First-principles data

1. LaPdZn (space group P31m), Y substituting for La, 1 in 9: GGA-PBEsol substitution energy -0.2 eV
2. Pd2In3 (space group P-3m1), palladium-site rhenium, on 1 of 12 sublattice sites: BEEF-vdW (remark: doubtful: it includes the strain energy of another functional's geometry) substitution energy 2.6 eV
3. Zr4NbNi5Sn5 (space group R3m), Al substituting for Sn (site 5 of 5), 1 in 15: rev-vdW-DF2 (remark: doubtful: it includes the strain energy of another functional's geometry) substitution energy -0.1 eV
4. Mg4Zn3 (space group P6/mmm), Cd substituting for Mg (14-fold site), 1 in 24: r²SCAN substitution energy 0.1 eV
5. Cr3CN (space group Cmcm), nitrogen-site oxygen, on 1 of 6 sublattice sites: SOGGA (remark: doubtful: it includes the strain energy of another functional's geometry) substitution energy -0.5 eV
6. Hf3Zr2Se7Te3 (space group P3m1), selenium-site iodine (site 6 of 7), on 1 of 21 sublattice sites: SevenNet-l3i5 (machine-learned potential) (remark: doubtful: it includes the strain energy of another functional's geometry) substitution energy 0.5 eV
7. Nb3S4 (space group P63/m), Sb substituting for Nb, 1 in 12: LDA (remark: doubtful: it includes the strain energy of another functional's geometry) substitution energy 4.4 eV
8. NbMo3Se6Te2 (space group P1), P substituting for Se (site 1 of 6), 1 in 12: HSE06+D3(BJ) substitution energy 1.2 eV
9. Ti2CrCo (space group Fm-3m), Nb substituting for Ti, 1 in 16: OFR2 (remark: doubtful: it includes the strain energy of another functional's geometry) substitution energy 0.4 eV
10. GaAl5 (space group P-6m2), Cu substituting for Ga, 1 in 4: PET-MAD-S 1.6 (machine-learned potential) substitution energy -0.2 eV
11. InSbS (space group C2/m), Te substituting for S, 1 in 12: MACE-MPA-0+D3(BJ) (machine-learned potential) substitution energy 0.8 eV
12. ordered Sr0.5Ca0.5Si2 (space group I-4m2), calcium-site zirconium, on 1 of 5 sublattice sites: GGA-PBEsol substitution energy 0.6 eV